Simulation summary

rhombohedral ThOHI in R-3m; vdW-DF2 (remark: without LO-TO splitting); highest phonon wavenumber at q = 0 (without LO–TO splitting): 1127 cm^-1
tetragonal NbCu2 in I4/mmm; HSEsol (remark: without LO-TO splitting); highest phonon wavenumber at q = 0 (without LO–TO splitting): 226 cm^-1